Simulation summary

SevenNet-l3i5 (machine-learned potential) run on CoNi2Cu2 (R3m) (remark: without LO-TO splitting) finished: ω_max(Γ) = 312 cm⁻¹